First-principles data

Sr4Mg2BiAsSb2 [Pm], lattice parameters set to Ba4Mg2BiAsSb2 values by HSE12s -> computed energy gap 1.24 eV
ordered Sr0.5Ba0.5TiN2 [P4mm] by hybrid DFT (HSE06) -> computed energy gap 1.81 eV
O1-NiO2 [P-3m1], ε_[1-100] = +1.6%, uniaxial by vdW-DF2 (remark: doubtful: it relaxed to a cell whose proportions differ from the given one's by over 8%) -> computed energy gap 0.67 eV
Al6WO12 [R-3], at 4 GPa by DFT (PBEsol) -> computed energy gap 3.20 eV
Ba4TeO3 [Pm-3m] by mTASK -> computed energy gap 3.05 eV
SnPbGe4 [Imm2], strained +4.5% in shear between [010] and [100] by hybrid DFT (HSE06) -> computed energy gap 0.00 eV
TiWNbC3 [P3m1] by HISS -> computed energy gap 0.00 eV
MoZn3 [Pmm2], lattice parameters set to MoPd3 values by hybrid DFT (HSE06) -> computed energy gap 0.00 eV
Te2Se [P63mc], at 6 GPa by HISS -> computed energy gap 0.44 eV
CsNa2Bi [Pmmn], at 1.5 GPa by hybrid DFT (HSE06) -> computed energy gap 0.81 eV
Ba2SrPbPt2O6 [Cm] by B3PW91 -> computed energy gap 2.13 eV
HfLi2 [P6/mmm] by hybrid DFT (HSE06) -> computed energy gap 0.00 eV
SrIn2O4 [Pnma], ε_biax = -3% in the (010) plane, all other strains zero by r2SCAN+D3(BJ) -> computed energy gap 2.91 eV [lab value: unstrained SrIn2O4 (tunnel structure, Pnma): band gap = 3.6 eV]
NaLi2AsBr6 [R-3] by r2SCAN+D3(BJ)-ATM -> computed energy gap 3.41 eV
weberite Sr2Sb2O7, -0.8% equibiaxial strain in (001) by hybrid DFT (HSE06) -> computed energy gap 3.37 eV [lab value: unstrained Sr2Sb2O7 (Imma): band gap = 3.86 eV]
solid hydrogen peroxide (HO), at 8 GPa by r2SCAN+D3(BJ) -> computed energy gap 5.53 eV
Na2LiAsSe4 [I-4] by hybrid DFT (HSE06) -> computed energy gap 1.90 eV
ordered Zr0.75Ti0.25O2 [P-43m] by hybrid DFT (HSE06) -> computed energy gap 5.17 eV
CsAgHfF6 [P312] by TPSSh -> computed energy gap 4.75 eV
Ge3Si2C3 [Fmm2] by HSE12+SOC -> computed energy gap 1.12 eV
MgAg2SiS4 [I-42m] by B3PW91 -> computed energy gap 2.98 eV
TaNiGa [F-43m], +2% biaxial strain in the (001) plane by B1WC -> computed energy gap 0.59 eV
Hf2TiS5Se [Cm], ε_[100] = +1.5%, uniaxial by r2SCAN+D3(BJ) -> computed energy gap 0.66 eV
VWIrPt [Pmmm] by HSE12 -> computed energy gap 0.00 eV